Computed values

InGaZnO₄ in a low-density amorphous state at 4.75 g/cm³, O atom (bonded to 2 In and 1 Ga at 1.84 to 2.20 Å), quenched sample no. 7, free of defects by HSE06 on r2SCAN geometries (remark: such values missed their lab check; a learned potential made the glass) → nuclear quadrupole coupling constant C_Q of ¹⁷O 5.06 MHz